Simulation summary

We ran r2SCAN on HSE06 geometries on C substituting for O next to C substituting for O (C(O)–C(O)) in o-hafnium oxide [Pca21] (charge -1, spin 1/2, on the O site with 4 Hf at a mean 2.18 Å and the O site with 4 Hf at a mean 2.18 Å, about C1 symmetry, nucleus: C with 1 C at 1.48 Å and 4 Hf at 2.18 to 2.52 Å, part of the defect and with the most spin) (remark: the electron may be partly the host's own; in a test radical the isotropic part was over 25% off the all-electron value) and found that its carbon-13 contact hyperfine coupling is 55.1 MHz and its ¹³C anisotropic hyperfine parameter b (A∥ = a + 2b) is 38.6 MHz. We ran r²SCAN on an O vacancy near the interface of SiO2 on Si0.5Ge0.5(001) strained to Si (5.7 Å into the amorphous SiO2 from interface 1, total charge +1, reaction: Si-H-Si → Si-Si + H on a nearby anion) (remark: one path at one site in one model; not checked against measurements) and found that its Ea,fwd is 2.47 eV. When Nb on Zr's site next to Sr on Zr's site in monoclinic ZrO2 [P21/c] (in its lowest form at each charge) is calculated with HSE06 (remark: the supercell may bias an open shell's anisotropy; not checked against measurements), the ΔE^f (q = -2, EF = Ev, hydrostatic, ΔV/V0 = -1.5%) is 203 meV, the ΔE^f (q = -2, EF = Ev, hydrostatic, ΔV/V0 = +1.5%) is -190 meV, the formation enthalpy change of the defect in charge state -2 with +2% equibiaxial strain in the (001) plane, Fermi energy at the valence-band edge is -530 meV, the formation energy change ΔE_form at the VBM for defect charge -2 (uniaxial stress ∥ [100], -1% strain) is 132 meV and the formation energy change ΔE_form at the VBM for defect charge -2 (uniaxial stress ∥ [100], +1% strain) is -138 meV. We ran HSE06 on substitutional nitrogen (N_O) near the interface in an amorphous HfO2-on-InGa3Zn2O8 stack, both layers amorphous (0.1 Å into the amorphous InGa3Zn2O8 from interface 1, at a site bonded to 2 Hf + 1 In) (remark: one site in one model; one charge is only metastable; the glass itself may hold the carrier; includes a wider rearrangement of the stack; not converged with the cell's size; its depth differs with its charge; this method missed its lab check) and found that its ε(+1/0) − E_VBM, a-HfO2 is 2.72 eV and its energy from the +1/0 transition level up to the amorphous HfO2 CBM is 2.83 eV. We ran RPBE//rev-vdW-DF2 on the reaction SiH(CH3)3* → Si(CH3)3* + H* on Ru(0001) precovered with 11.8 F per nm² (1.02 nm² cell) (remark: the barrier may be too high, as the path starts above the reactants' lowest state; the clean surface's value is doubtful) and found that its transition-state destabilisation relative to the clean surface, both energies referenced to the gas (positive = less stable) is 1.60 eV. When the reaction Zn-O + H2 → Zn-H + H-O of one molecule with one Zn-O bond in vitreous InGaZnO4 (at one 2.05 Å bond picked for a low transition state, with the attacked Zn bonded to 4 O, and the leaving O to 2 Ga and 2 Zn at angles of 99°, 113° and 126° to the bond) is calculated with rev-vdW-DF2 on r2SCAN+rVV10 geometries (remark: the same calculation in r2SCAN+rVV10 missed its lab check on reaction energies; a learned potential made the glass; other bonds change too; the search is unsure in glasses with a metal; reducing the cations instead may be far more favourable), the energy change on reaction, starting from the free gas and the gas-free glass (negative when favoured) is 0.51 eV. When MoO2(acac)2 adsorbed on Mo(321) precovered with 1.2 acac per nm² (1.67 nm² cell, acac: acetylacetonate) is calculated with rev-vdW-DF2 (remark: this method missed its lab check on clean surfaces), the Ead (negative = bound) is -6.17 eV. We ran RPBE//rev-vdW-DF2 on Ir(cod)Cp adsorbed on Ir(111) precovered with 5.6 CO per nm² (1.61 nm² cell, cod: 1,5-cyclooctadiene) (remark: the same calculation in rev-vdW-DF2 missed its lab check on clean surfaces) and found that its formation energy (against Ir(cod)Cp(g)) is 0.95 eV and its adsorption energy relative to that on the clean surface (positive = destabilized) is 0.45 eV. We ran LDA on anatase TiO2 with 1 Dy for Ti and 1 interstitial H in 16 formula units (lowest arrangement found, stress-free, space group P1, the ideal anatase cell's axes a ≤ b, single domain at 0 K and fixed strain) (remark: the same calculation in r2SCAN+rVV10 missed its lab check; functionals disagree on whether it's polar; the cell is polar, so this may be a frozen ferroelectric's response) and found that its average static dielectric constant is 44.1, its εa(0) is 48.3, its static relative permittivity along the b axis is 57.5 and its static permittivity parallel to the c axis is 26.6. We ran r2SCAN+rVV10 on a (0001) slab of PtSe2 (platinum diselenide) [P-3m1] (1T polytype, 21.2 Å slab, relaxed in the 1×1 cell, cut between atomic planes 2.70 Å apart, with Se outermost on both sides, for the outermost Se atom) and found that its out-of-plane displacement Δz from the bulk site (positive outward) is 0.02 Å, its magnitude of the lateral shift from the unrelaxed bulk position is 0.00 Å, its q_Bader is -0.09 e and its minimum Se-Pt distance is 2.522 Å. When a C atom (in a molecule with no bond to the surface; bonded to 3 H and N; one of 4 alike) of intact adsorbed SiMe2(NMe2)2 on amorphous Si3N4 with 4.3 NH2 and 4.3 NH per nm² (coverage 0.86 per nm²) is calculated with r2SCAN+rVV10 (remark: one small patch, and a learned potential made the glass; the surface is metastable, as it has a lower form), the minimum C–H bond length is 1.09 Å, the maximum C–H bond length is 1.10 Å, the d(C–N) is 1.46 Å and the height above the topmost non-hydrogen atom of the adsorbate-free surface is 1.3 Å. When a free-standing (001) film of 6 cation layers cut from polar orthorhombic (Pca21) Hf0.5Zr0.5O2 (polar axis c, Hf and Zr in alternate planes, 1×2 cell, with 2 × (OH⁻ added on the positive face and H⁺ added on the negative face), doped with 2 Dy for Hf and 1 O vacancy per 53 Å² cell, dopants in the middle layers) is calculated with one-shot HSE06 on r2SCAN+rVV10 orbitals and geometries (remark: not checked against measurements; includes the doped film's leaving its phase; includes a move of the O vacancy to the surface; sensitive to the arrangement of H; the k-mesh can miss a band edge; 4f levels left out), the ionisation energy of the positively polarised face is 6.06 eV, the ionization potential (IP) of the negative polar face is 8.00 eV, the electron affinity E_vac − EC on the side with positive bound polarization charge is 2.17 eV, the electron affinity of the negative polar surface is 4.11 eV and the computed energy gap (counting any surface states) is 3.89 eV. We ran LAK with a full core hole on r2SCAN geometries on an O atom (neighbours Ga at 1.85 Å (which has 4 O), Ga at 2.00 Å (6 O), Zn at 2.04 Å (4 O), Zn at 2.18 Å (3 O); 2.87 Å from the defect) at an O vacancy (charge 0; the missing O was bonded to 1 Ga and 2 Zn; nearest metals Zn at 1.4 Å, Ga at 1.7 Å, Zn at 1.9 Å, Ga at 3.1 Å and Ga at 3.4 Å) in non-crystalline Ga-Zn oxide of metal composition Ga:Zn = 1:1 (1 eV broadening, energy scale calibrated to ZnO's measured peak) (remark: not checked against measurements; a learned potential made the glass) and found that its oxygen K-edge photoabsorption cross section at peak 1 of 2 is 1.16 Mb and its cross section at the 2nd of 2 maxima in the O K-edge NEXAFS is 0.85 Mb. We ran PBEsol ΔSCF on r2SCAN+rVV10 geometries on an N atom (in C9H17HfN2; bonded to 2 C and Hf; accepting an H bond from O; one of 2 alike) of the adsorbed product of the step O-H* + HfCp(NMe2)3 → O-Hf(C5H5)(NMe2)2* + HNMe2 on α-cristobalite SiO2(101) with 4.9 single silanols per nm² (coverage 0.61 per nm²) (remark: not checked against measurements; the product may have lower forms) and found that its core-level shift of N 1s, referenced to N bonded to 2 C and Hf in isolated HfCp(NMe2)3, mean of 3 such atoms is 0.61 eV. When the etch step *NH + HF(g) → F (on 1 Mo) + *NH-H (HF splitting its H-F bond; once the site has reacted with 1 HF) on bare beta-Mo2N(001) (1.44 nm² cell) is calculated with rev-vdW-DF2//r2SCAN+rVV10 (remark: not checked against measurements; its electronic state is in doubt; r2SCAN+rVV10's magnetism here may be an artefact; the surface is metastable, as it has a lower form), the adsorption energy E_ads prior to reaction, with negative values for exothermic adsorption is -0.79 eV and the ΔE_rxn (separated reactants → product) is -1.33 eV. We ran r2SCAN ΔSCF on r2SCAN+rVV10 geometries on an O atom (bonded to N of the surface) of reacted O3 (split into H2NO (with NH2 from the slab, with no bond to the surface) and O2 (on Ga)) on (10-10)-oriented GaN whose outermost Ga atoms each carry one NH2 and whose outermost N atoms each carry one H (coverage 1.01 per nm²) (remark: not checked against measurements; other products may be lower) and found that its initial-state term of ΔEB(O 1s) relative to O bonded to O in gaseous O3 is -1.80 eV. We ran HSE06 on Al substituting for La next to N substituting for O (Al(La)–N(O)) in hexagonal lanthanum oxide (charge +2, spin 1/2, on the O site with 4 La at a mean 2.39 Å, about C1 symmetry, nucleus: O with 5 La at 2.42 to 2.98 Å, 3.14 Å from the atom with the most spin) and found that its isotropic ¹⁷O HFCC is -5.95 MHz, its axial component of the ¹⁷O hyperfine tensor, (A∥ − A_iso)/2 is -3.67 MHz, its e²qQ/h for ¹⁷O is 1.04 MHz, its electric field gradient asymmetry parameter is 0.22, its spin-up minus spin-down electron count in the atom's Voronoi cell is 0.022 electrons and its s-orbital spin population in the atom's PAW sphere is 0.001 electrons. When dissociation of adsorbed CH3NCH2 into CH3NCH* and H* on Al-terminated NiAl(100) is calculated with harmonic transition-state theory on rev-vdW-DF2 (remark: this method missed its lab check on barriers), the decadic logarithm of the forward rate coefficient in s⁻¹ at 200 °C is 8.2, the decadic logarithm of the forward rate coefficient in s⁻¹ at 300 °C is 9.2, the decadic logarithm of the forward rate coefficient in s⁻¹ at 400 °C is 9.9, the lg(k_rev/s⁻¹) at 300 °C, site-normalised, unit coverages is 5.4 and the reactive sticking coefficient at 300 °C (log10) is 0.0. When the gas-phase reaction Ca(OAc)2 → Ca(OAc) + OAc is calculated with a collision-limit estimate on CCSD(T)//PBE0-D3(BJ) (remark: not checked against measurements; the program warned about an electronic state), the upper bound on log10(k∞/s⁻¹) at 200 °C is -42.0, the upper bound on log10(k∞/s⁻¹) at 300 °C is -31.2 and the upper bound on log10(k∞/s⁻¹) at 400 °C is -23.7. We ran r²SCAN on a Zn atom (bonded to 4 O; 3.46 Å from the defect) at an O vacancy (charge 0; the missing O was bonded to 4 Zn; nearest metals Zn at 1.3 Å, Zn at 1.7 Å, Zn at 1.8 Å, Zn at 2.9 Å and Zn at 3.5 Å) in amorphous Ga-Zn oxide (Ga:Zn = 1:5) (remark: not checked against measurements; a learned potential made the glass; with the core hole its sign may differ) and found that its initial-state Zn 1s core-level shift (CLS) from the mean Zn binding energy in the defect-free film is -0.50 eV and its Zn 1s BE shift (initial state only, same atom, defective minus pristine) is -0.14 eV. We ran DD-PBE0 on r2SCAN geometries on an extra K atom in amorphous SnO2 (charge +1, Fermi level at mid-gap, mean over cells' lowest sites) (remark: not checked against measurements; a learned potential made the glass) and found that its solution energy relative to a free potassium atom is -3.78 eV. We ran harmonic transition-state theory on rev-vdW-DF2 on the surface reaction in which Rh(cod)(Cp)* splits into Rh(cyclo[CCH2CH2CHCHCH2CH2CH])(Cp)* and H* on a Rh(211) slab (cod: 1,5-cyclooctadiene) (remark: this method missed its lab check on barriers; an adsorbate's ring lies on the surface, and has nearly left its metal) and found that its decadic logarithm of the forward rate coefficient in s⁻¹ at 200 °C is 10.4, its decadic logarithm of the forward rate coefficient in s⁻¹ at 300 °C is 10.9, its decadic logarithm of the forward rate coefficient in s⁻¹ at 400 °C is 11.2 and its lg(k_rev/s⁻¹) at 300 °C, site-normalised, unit coverages is -4.1. We ran G0W0@ωB97X-D3(BJ)//ωB97X-D3(BJ) on gaseous Pt(CO)3(NMe3) (name: tricarbonyl(trimethylamine)platinum) (remark: not checked against measurements) and found that its electron binding energy of occupied level 1, numbered downward from the highest with degenerate levels taken together is 7.9 eV, its electron binding energy of occupied level 2, numbered downward from the highest with degenerate levels taken together is 8.5 eV, its electron binding energy of occupied level 3, numbered downward from the highest with degenerate levels taken together is 10.1 eV, its electron binding energy of occupied level 4, numbered downward from the highest with degenerate levels taken together is 10.8 eV, its electron binding energy of occupied level 5, numbered downward from the highest with degenerate levels taken together is 13.5 eV and its electron binding energy of occupied level 6, numbered downward from the highest with degenerate levels taken together is 13.9 eV. We ran r²SCAN on GaN in the flat-layer P6_3/mmc-type hexagonal structure (planarity imposed), 8.33% of cation sites occupied by In (clamped to the wurtzite phase's (0001) plane at +3% biaxial strain, one quasi-random Ga44In4N48 cell) (remark: not checked against measurements) and found that its unit-cell edge length a is 3.311 Å and its unit-cell dimension along the c axis is 4.854 Å. When the reaction Si4H10(g) → Si2H5* + Si2H5* (dissociative adsorption; the two halves go to facing atoms of two dimer rows) at whichever two nearby dimer atoms give the lowest path (bare Ge and bare Ge) on clean Ge(001)-(2×1) (2.56 nm² cell) is calculated with transition-state theory on HSE06-D3(BJ)//r2SCAN+rVV10 (remark: r2SCAN+rVV10 missed its lab check on barriers; a lower path may exist), the log10 k_ads→TS (k in s⁻¹) at 300 °C is 3.4, the log10 k_ads→TS (k in s⁻¹) at 400 °C is 4.8 and the log10 k_ads→TS (k in s⁻¹) at 500 °C is 5.9. We ran transition-state theory on PBE0-D3(BJ) on r2SCAN+rVV10 geometries on one H2O molecule in vitreous GeO2 (remark: not checked against measurements; a learned potential made the glass; may hold only below about 10^-1 Pa; uncertain by an order of magnitude or more; a real film may be far more permeable; in some cells what the saddle joins is unconfirmed, or one of the path's saddles is unconfirmed, so the barrier may be too low, or a lower path may be missing, or the gas only turns or shifts at the saddle) and found that its log10 of the permeability coefficient in mol/(m·s·Pa) at infinite dilution and 25 °C, median over 5 simulation cells is -16.5. We ran r²SCAN on an Ta atom dissolved interstitially in amorphous TiB2 (relaxed from the largest voids, mean over sites) (remark: not checked against measurements; a learned potential made the glass; the glass settled further at some sites) and found that its heat of solution relative to bulk Ta is -1.17 eV. When an ordered monolayer of the carboxylic acid C12H25NO2 (R-COOH → RCOO* + H*, R = 11-aminoundecyl, H* on a surface anion) on alpha-phase Al2O3 with a clean exposed (0001) plane (3.41 molecules per nm², 2 per cell) is calculated with r2SCAN+rVV10 on rev-vdW-DF2 geometries (remark: this kind of calculation missed its lab check; such changes were mostly too negative), the work function change upon coating (vacuum level shift, no band bending) is -1.38 eV. When water-solvated Y(OH)F(H2O)-OY(OH)2(H2O) (before any attack on the bond shown by the dash) is calculated with B3LYP-D4/C-PCM, the Y–O distance to the leaving group is 2.242 Å. We ran ωB97M-V/SMD//B3LYP-D4 on intermediate IM2 in the attack of H3PO4 on Si(OH)3-OSiH3 (a molecular model of SiO2) leading to Si–O cleavage in water (6 further explicit waters, etchant at 1 mol/L, associative path; at this point: adduct) (remark: a structure keeps a stray imaginary mode) and found that its Si(central)–O(leaving) Wiberg index is 0.41, its net atomic charge of the silicon centre from intrinsic atomic orbitals is 1.87 e and its IAO charge on the leaving O is -0.85 e. When fluorine interstitial (F_i) in amorphous Ga-Zn oxide with Ga:Zn = 2:1 (mean over sites) is calculated with HISS (remark: a learned potential made the glass; not checked against measurements; a lower hop is often missed; one hop doesn't show how mobile it is), the smallest single-hop migration energy barrier for F at charge -1 is 0.76 eV. We ran r²SCAN on Mg substituting for Si next to a C interstitial (Mg(Si)–C(i)) in 4H-silicon carbide [P63mc] (on the quasi-cubic site of Si, net spin 1 μB at charge -1 and 0 μB at charge -2) (remark: such energies were too low in their lab check) and found that its Franck-Condon photoionization energy for electron release from charge -2 is 0.94 eV, its vertical photoluminescence energy for hole capture at charge -2 is 1.67 eV and its vertical photoionization energy for hole emission from charge state -1 is 2.59 eV.